DFT results

1. Si2GeSn (P3m1), (11-20) surface, 4.1 Å film, hydrogen-capped: LDA theoretical direct gap Eg,dir 2.911 eV